At the DFT (LDA) level, orthorhombic La2Al3Pb (#25) shows a formation energy per atom of -0.47 eV atom⁻¹.